surface reaction WCl6_ads + Si_ads → WCl5_ads + SiCl_ads on Si-terminated tetragonal WSi2(112); harmonic transition-state theory on r²SCAN+rVV10//rev-vdW-DF2 (remark: the same calculation in rev-vdW-DF2 missed its lab check on barriers); common logarithm of the rate constant of the forward reaction in s⁻¹ per site, at 200 °C and unit coverages 4.5; common logarithm of the rate constant of the forward reaction in s⁻¹ per site, at 300 °C and unit coverages 6.0; common logarithm of the rate constant of the forward reaction in s⁻¹ per site, at 400 °C and unit coverages 7.0; log10 of the reverse rate constant in s⁻¹ at 300 °C, per site at unit coverages -2.5
a C dangling bond (backed by three Si) near the interface of Al2O3 on 4H-SiC(0001), 1.0 Å into the 4H-SiC from interface 2, the C face, (000-1), of 4H-SiC against Al2O3, total charge 0, reaction: among the atoms of C• + H2, a step that breaks C-H and Al-H and forms C-H, Al-H and Al-H; HSE06 hybrid DFT (remark: one path at one site in one model; the dangling bond's spin starts on another atom; an end point may not be fully relaxed; the path dips below its start; this method missed its lab check); energy change of the reaction (products minus reactants) -0.60 eV
monoclinic HfO2 [P21/c], Fe on Hf's site, charge -1, spin 5/2, about C1 symmetry, nucleus: O with 2 Hf at 2.02 to 2.03 Å and 1 Fe at 2.06 Å, 2.06 Å from the atom with the most spin; DD-PBE0 on HSE06 geometries; isotropic ¹⁷O HFCC -11.1 MHz; anisotropic part b of the ¹⁷O hyperfine interaction (A∥ = a_iso + 2b) -3.67 MHz; electric quadrupole interaction constant eQV_zz/h of O-17 -1.19 MHz; atomic spin population (Voronoi partitioning) 0.124 electrons
the gas-phase addition MoOCl3 + CH3OH → Mo(CH3O)(OH)Cl3; transition-state theory with Eckart tunneling on ωB97M-V//ωB97X-D3(BJ) (remark: not checked against measurements; may be far slower at low pressure); log10(k∞/cm³ molecule⁻¹ s⁻¹) at 100 °C -24.0; log10(k∞/cm³ molecule⁻¹ s⁻¹) at 200 °C -22.3; log10(k∞/cm³ molecule⁻¹ s⁻¹) at 300 °C -21.0; log10(k∞/cm³ molecule⁻¹ s⁻¹) at 400 °C -20.1
Cu(C2H4) adsorbed on the Cu(111) surface; r²SCAN+rVV10//rev-vdW-DF2 (remark: the same calculation in rev-vdW-DF2 missed its lab check); formation energy w.r.t. Cu(s) + CH4(g) + H2(g) 2.34 eV
Mn-doped polar orthorhombic Hf0.5Zr0.5O2 (Pca2₁) with Mn on 9.38% of cation sites and charge-compensating vacancies on 4.69% of O sites, cell and ions relaxed to zero stress, single Zr15Hf14Mn3O61 SQS cell; HSE06 hybrid DFT (remark: not checked against measurements); mean electronic dielectric constant 4.46
the gas-phase reaction Co(CO)2(NO)(PMe3) → Co(CO)(NO)(PMe3) + CO; PBE0-D3(BJ); r(Co-C), leaving ligand, reactant geometry 1.775 Å; total Wiberg-Mayer bond order to the dissociating ligand 0.74; relaxed force constant of the dissociating bond 263 N/m; QTAIM charge of the leaving ligand in the reactant -0.22 e; unrelaxed electronic dissociation energy 192 kJ mol⁻¹
F2 on clean NiSi(010) (Pnma setting, b the shortest axis), coverage 0.89 per nm², reacted: split into 2 × F (on Si), 1 F-F bond opened; r²SCAN+rVV10 (remark: the thin slab distorts; the surface is metastable, as it has a lower form); net Bader charge on the adsorbate's original atoms -1.77 e; work function shift upon adsorption 0.33 eV
amorphous phase of In-Ga-Zn-O with 1:1:2 cation stoichiometry, O atom (bonded to 2 In and 2 Zn at 2.00 to 2.40 Å), non-defective cell, melt-quench realization 2; r²SCAN with semicore states (remark: such values missed their lab check; a learned potential made the glass); ¹⁷O QCC (C_Q) -2.19 MHz
a-Ta2O5 slab with 4.7 surface OH per nm², reaction SiMe2(NMe2)2 → SiMe2(NMe2)* + NMe2* (SiMe2(NMe2)2 = bis(dimethylamino)dimethylsilane), in-plane cell area 1.27 nm², pressure of the gas 10 Pa; transition-state theory on HSE06-D3(BJ)//r²SCAN+rVV10 (remark: r2SCAN+rVV10 missed its lab check on sticking probabilities; one patch of a glass that a learned potential made; the slab has a lower form; with estimated vibrations); log10[k(250 °C)/s⁻¹] for the adsorbed precursor state reacting 3.3
amorphous In-Zn mixed oxide with a molar In-to-Zn ratio of 1:3, O atom (bonded to 4 Zn; 3.96 Å from the defect) at an O vacancy (charge 0; the missing O was bonded to 1 In and 3 Zn; nearest metals Zn at 1.6 Å, Zn at 1.8 Å, In at 1.9 Å, Zn at 3.1 Å and Zn at 3.2 Å); LAK on r²SCAN geometries (remark: such values missed their lab check; a learned potential made the glass; it may ionize in a larger cell); ¹⁷O QCC (C_Q) 2.00 MHz
Br in place of one Si atom 2.7 Å below the Si-terminated hexagonal MoSi2(10-11) surface; RPBE on rescaled rev-vdW-DF2 geometries (remark: the same calculation in rev-vdW-DF2 missed its lab check on pure metals; metastable, as a structure with a displaced host atom lies lower); substitution energy ΔE_sub (Br source: HBr gas minus 0.5 H2, Si sink: solid Si) 4.25 eV; energy of the impurity at this site relative to the same kind of site 4.5 Å deep (negative means more stable here) -0.61 eV
antiparallel bilayer of WSi2N4 in AbBcBbA CbBaBbC stacking, site order: bottom to top, uppercase = anion; rev-vdW-DF2 (remark: not checked against measurements; sensitive to the choice of valence shells); energy relative to AbBcBbA BaAcAaB stacking 39.14 meV per unit cell; spacing of the atomic planes bounding the van der Waals gap 3.125 Å
amorphous In-Ga mixed oxide with a molar In-to-Ga ratio of 2:1, O atom (bonded to 2 In and 2 Ga; 3.89 Å from the defect) at interstitial H (charge -1; as a hydroxyl; nearest metals Ga at 2.3 Å, In at 2.6 Å, Ga at 2.7 Å, In at 3.0 Å and Ga at 3.5 Å); r2SCAN meta-GGA (remark: not checked against measurements; a learned potential made the glass; it may ionize in a larger cell; metals trap two of the electrons, and in HSE06 such forms are almost never as stable as charge +1; includes a lasting rearrangement of the glass; without the cell's charged background, about 0.2 eV higher per unit of positive charge; with the core hole its sign may differ); O 1s binding energy shift in the initial-state approximation, relative to the O mean in the pristine film 0.37 eV; initial-state O 1s core-level shift (CLS) from the same atom's binding energy in the pristine structure 0.13 eV
GaP [#216], (110) antiphase domain boundary with a lateral shift, after in-plane rigid-body translation from the ideal structure, repeat period 29 Å; HSE06 on r²SCAN geometries (remark: not checked against measurements); computed narrowing of the energy gap Eg 0.268 eV; valence band maximum relative to that of the perfect crystal 0.178 eV; CBM shift relative to the perfect crystal -0.090 eV; computed bandgap of the fault-free crystal 2.258 eV
interstitial O in amorphous In-Ga-Zn oxide (In:Ga:Zn = 10:1:1), at a site where it rests at charge 0 as a peroxide ion, with O bonded to Ga at 1.86 Å, In at 2.40 Å, and O bonded to Zn at 2.19 Å, In at 2.20 Å, In at 2.22 Å; r2SCAN meta-GGA (remark: a learned potential made the glass; not checked against measurements, and a related check on crystals missed; the RPA puts such levels lower in energy; one site in one model); (2−/0) thermodynamic transition level below the conduction band edge 0.79 eV
hydroxylated α-cristobalite SiO2(101) with 4.9 single silanols per nm², reaction O-WF5* + ZnEt2 → O-WEtF4* + ZnEtF (ligand swap with a co-reactant; following O-H* + WF6 → O-WF5* + HF; the grafted W is bonded to one O of the surface), surface cell area 1.63 nm²; RPBE//r²SCAN+rVV10 (remark: not checked against measurements; a higher saddle may lie on the way); activation energy from the adsorbed state 0.96 eV; ETS − E(separated reactants) 1.39 eV; Ea,rev (from adsorbed products) 0.74 eV; overall energy barrier including desorption (largest rise from any state to a later one) 1.39 eV
low-density amorphous InGaZnO4 (5.24 g/cm³), O atom (bonded to 2 In and 1 Ga; 2.73 Å from the defect) at an O vacancy holding two H (charge 0; as two H on metals; the missing O was bonded to 1 In, 1 Ga and 1 Zn; nearest metals Ga at 1.7 Å, Zn at 1.8 Å, In at 2.7 Å, Zn at 2.8 Å and In at 3.5 Å); LAK on r²SCAN geometries (remark: such values missed their lab check; a learned potential made the glass); ¹⁷O QCC (C_Q) 4.24 MHz
4H-SiC, silicon vacancy defect adjacent to a hydrogen interstitial (v_Si–H_i), 4H polytype, charge -1, spin 1, on the hexagonal site of Si, about C3v symmetry, nucleus: C with 4 Si at 1.88 to 1.90 Å, 2.97 Å from the atom with the most spin, mean of 3 alike; DD-PBE0 on HSE06 geometries; ¹³C Fermi contact term a 4.51 MHz; axial component b of the carbon-13 hyperfine tensor (A∥ = a + 2b) 1.34 MHz; atomic spin population (Voronoi partitioning) 0.023 electrons
w-Ga0.75Sc0.25N:In with In at 2.08% of cation sites, fully relaxed, single Ga35Sc12InN48 SQS, single domain; r²SCAN+rVV10 (remark: this method missed its lab check); d33 8.9 pm/V; d31 -3.6 pm/V; d15 -3.6 pm/V; film piezoelectric modulus d33,f under substrate clamping, along c 5.64 pm/V
Rh–Pb pair (neutral atoms, isolated), pair energy minus the sum of the isolated-atom energies, lowest state found; scalar-relativistic ωB97M-V (remark: not checked against measurements; lacks spin-orbit coupling, which matters here); pair potential V(r) at r = 1.1 Å 199.4 eV; pair potential V(r) at r = 1.2 Å 130.2 eV; pair potential V(r) at r = 1.3 Å 85.28 eV; pair potential V(r) at r = 1.4 Å 55.05 eV; pair potential V(r) at r = 1.5 Å 34.81 eV; pair potential V(r) at r = 1.6 Å 21.31 eV
rutile TiO2 with 2 Y for Ti and 1 O vacancy in 12 formula units, lowest arrangement found, stress-free, space group Pm, the ideal rutile cell's axes a ≤ b; DFT (PBEsol) (remark: not checked against measurements; the rutile cell can't hold a distortion that may lower it; its symmetry isn't settled); unit-cell edge length a 4.704 Å; cell parameter along the b axis 4.704 Å; lattice parameter c 3.070 Å; V/Z 33.87 Å^3; max. cell-angle deviation from 90° 4.7 °
the reaction Mo(CO)* → Mo* + CO* on Mo(111); RPBE//rev-vdW-DF2 (remark: this method puts whole depositions too far uphill); reaction energy for separately adsorbed reactants and products -0.24 eV
H-elimination step cyclo[C(CH2CH3)(O)CHCHCHCH]* → cyclo[C(CH2CH3)(O)CCHCHCH]* + H* on an Ru(10-15) slab; RPBE//rev-vdW-DF2 (remark: not checked against measurements); reaction energy for separately adsorbed reactants and products 0.13 eV
the gas-phase dissociation Ge(OMe)4 → Ge(OMe)3 + OCH3; B2GP-PLYP-D3(BJ)//ωB97X-D3(BJ) (remark: not checked against measurements); 0 K bond dissociation energy 3.92 eV
the reaction Al(C2H5)3Cl* + Ti(N(CH3)2)2Cl* → Ti(N(CH3)2)2(C2H5)Cl* + Al(C2H5)2Cl* on Al-terminated Al3Ti(110); rev-vdW-DF2 (remark: this method puts whole depositions too far uphill); reaction energy for separately adsorbed reactants and products -0.12 eV
layered hexagonal ZnO alloyed with Mg (50% of the cation sublattice), flat layers imposed, epitaxial constraint: wurtzite-phase (0001), biaxial strain +2%, single quasirandom configuration, Zn24Mg24O48; r²SCAN+rVV10; Zn effective coordination number 3.8; mean Zn bond length 1.951 Å; Mg effective coordination number 4.3; mean Mg bond length 1.964 Å; O effective coordination number 4.0; mean O bond length 1.959 Å
gas-phase reaction RuCp(dmpd) + NH3 → Ru(dmpd)(NH2) + CpH, dmpd: 2,4-dimethylpentadienyl; CCSD(T)//PBE0-D3(BJ) (remark: not checked against measurements); enthalpy of reaction at 298 K 247.1 kJ mol⁻¹
amorphous In-Zn oxide (In:Zn = 1:1), In atom (neighbours O at 2.11, 2.12, 2.14, 2.15 and 2.16 Å; nearest metal Zn at 3.19 Å; 2.42 Å from the defect) at interstitial H (charge +1; as a hydroxyl; nearest metals Zn at 2.2 Å, Zn at 2.3 Å, In at 2.4 Å, Zn at 2.8 Å and In at 2.9 Å); r²SCAN ΔSCF (remark: not checked against measurements; a learned potential made the glass; without the cell's charged background, about 0.2 eV higher per unit of positive charge); In 3d XPS binding energy shift vs. the mean over In atoms in the defect-free film 0.07 eV
acid dissociation [VO2(H2O)4]⁺ ⇌ [VO(OH)3] + 2 H2O + H⁺ in water; PBE0-D3(BJ)/SMD//B3LYP-D4 with 12 explicit outer waters (remark: the same calculation in ωB97M-V/SMD missed its lab check; the method's mean absolute error on like measurements is 2.2 log units); −log₁₀ Ka (T = 25 °C) -3.9
NiSi2, non-close-packed step running along [11-2] on the (111) surface, fluorite phase, monolayer step from vicinal (132), unreconstructed 7.6 Å terraces topped by an intact Si-Ni-Si triple layer, edge termination ranked second in stability by PBEsol at the middle of the chemical potential range, its most undercoordinated atom Si with 5 neighbors, 1 extra Si per repeat unit beyond bulk and terraces; LDA on rescaled PBEsol geometries (remark: the same calculation in r2SCAN+rVV10 missed its lab check); E_step per period (μ halfway between the pure-element limits) 1272 meV; formation energy per unit length of step edge (chemical potentials centered between the pure-element bounds) 193.7 meV/Å; nickel-rich step-edge formation energy per repeat (μ_Ni at its pure-element value) 1617 meV; silicon-rich step-edge formation energy per repeat (μ_Si at its pure-element value) 927 meV
SiCl3F(ads) on NbSi2(10-12) with Si termination; detailed balance with unit sticking on r²SCAN+rVV10//rev-vdW-DF2 (remark: the same calculation in rev-vdW-DF2 missed its lab check on binding energies); log10 k_des(200 °C) in s⁻¹ 12.5; log10 k_des(300 °C) in s⁻¹ 13.0; log10 k_des(400 °C) in s⁻¹ 13.4